Formula & Symmetry & System & Functional & Result \\
\hline
TiAl2 & - & (001)-oriented film, about 12 Å thick, with Ge for the outermost Al & DFT (PBEsol) & electronic density of states near the Fermi level (within about 0.2 eV) 0.516 states/eV per atom \\
Ti2CSn MAX phase(11-20) slab & P6_3/mmc, hexagonal & 4.8 Å film & DFT (r2SCAN) & electronic density of states near the Fermi level (within about 0.2 eV) 0.403 states/eV per atom \\
Ni3Fe & - & (111) film, about 10 Å thick, with Pd for the outermost Ni & DFT (PBE) & electronic density of states near the Fermi level (within about 0.2 eV) 0.815 states/eV per atom; max. atomic spin moment ms 3.021 μB \\
ε-TaN(10-10) slab & P-62m, hexagonal & 6.0 Å film & DFT (PBEsol) & electronic density of states near the Fermi level (within about 0.2 eV) 0.544 states/eV per atom \\
CsCl-type AuMg & - & - & PBE+D3 & electronic density of states near the Fermi level (within about 0.2 eV) 0.254 states/eV per atom; Fermi velocity averaged over the Fermi surface 14.05 10⁵ m/s \\
TaSSe & P6_3mc, hexagonal & 2D sheet, 2 layers & vdW-DF-C09 & electronic density of states near the Fermi level (within about 0.2 eV) 0.795 states/eV per atom \\
ordered W0.4Mo0.6(100) slab & C2/m, monoclinic & 3.5 Å film & DFT (PBEsol) & electronic density of states near the Fermi level (within about 0.2 eV) 1.074 states/eV per atom \\
FeB-type HfSi & Pnma, orthorhombic & - & DFT (PBEsol) & electronic density of states near the Fermi level (within about 0.2 eV) 0.225 states/eV per atom \\